compound	space group	system	theory	remark	mean density of states in a window of roughly ±0.2 eV centred on EF [states/eV per atom]
palladium nickel indium antimonide PdNi2InSb	P3m1	(11-20) face, thickness t = 8.4 Å	r2SCAN+rVV10	-	0.567
intermetallic Sr3PdSn3Bi2	P-62m	-	HSE06	-	0.387
intermetallic Mg3Gd	Fm-3m	(110) face, thickness t = 7.7 Å	TASK	not the ground state; doubtful	0.501
Ca2Sc2Sb2P	I4/mmm	(100) face, thickness t = 12.1 Å	PBEsol	-	0.671